{"compound": "AlN", "system": "W substituting for Al, defect density 1e20 cm-3, +1 charge state, 2 unpaired spins, electron-phonon scattering not included", "method": "PBEsol (partly with r2SCAN force constants) + T-matrix and Boltzmann transport", "remark": "the same calculation in r2SCAN missed its lab check on dopants that give free carriers; leaves out scattering by the defect's spin or reorientation", "mean phonon-defect scattering rate from the mass change alone (2 THz) [ns⁻¹]": 9.1, "mean phonon-defect scattering rate from the mass change alone (3 THz) [ns⁻¹]": 190, "mean phonon-defect scattering rate from the mass change alone (4 THz) [ns⁻¹]": 420, "mean phonon-defect scattering rate from the mass change alone (6 THz) [ns⁻¹]": 72, "mean phonon-defect scattering rate from the mass change alone (8 THz) [ns⁻¹]": 65, "mean phonon-defect scattering rate from the mass change alone (12 THz) [ns⁻¹]": 72}
{"compound": "cubic BAs", "space_group": "F-43m", "system": "Se on As's site, charge +1, no free-carrier scattering, 1e20 defects/cm³", "method": "HSE06 (partly with r2SCAN force constants) + T-matrix and Boltzmann transport", "remark": "the same calculation in r2SCAN missed its lab check on dopants that give free carriers", "mean phonon-defect scattering rate from the mass change alone (1.5 THz) [ns⁻¹]": 0.00066, "mean phonon-defect scattering rate from the mass change alone (2 THz) [ns⁻¹]": 0.0022, "mean phonon-defect scattering rate from the mass change alone (3 THz) [ns⁻¹]": 0.015, "mean phonon-defect scattering rate from the mass change alone (4 THz) [ns⁻¹]": 0.088, "mean phonon-defect scattering rate from the mass change alone (6 THz) [ns⁻¹]": 0.59, "mean phonon-defect scattering rate from the mass change alone (8 THz) [ns⁻¹]": 0.67}